{"compound": "zero-bias junction of FE Hf0.5Zr0.5O2(001) (Pca2_1) with Ti-terminated TiN(111) on both sides", "system": "8 cation planes thick, ordered alloy, rock-salt TiN strained to fit the film, abrupt single-domain model, polarization counted from cubic fluorite, polarized from bottom to top, with one O vacancy in the outermost layer at the top interface, one per 79 Å², neutral cell", "method": "r²SCAN+rVV10", "remark": "not checked against measurements; the film became distorted at an interface", "distance between the vacant site and its nearest O neighbour in the relaxed structure [Å]": 2.29, "distance between the vacant site and its nearest Hf neighbour in the relaxed structure [Å]": 1.91}
{"compound": "a shorted capacitor of polar (Pca21) HfO2 (111) between Ru(0001) electrodes", "system": "6 cation planes thick, hcp Ru strained to fit the film, abrupt single-domain model, polarization counted from cubic fluorite, polarized from bottom to top, with one O vacancy just under cation plane 2 from the bottom (by its place in the cubic fluorite), on a site that is threefold in the bulk, one per 45 Å², neutral cell", "method": "r²SCAN+rVV10", "remark": "not checked against measurements; the defect may be spread over several sites", "distance between the vacant site and its nearest O neighbour in the relaxed structure [Å]": 1.51, "distance between the vacant site and its nearest Hf neighbour in the relaxed structure [Å]": 2.09}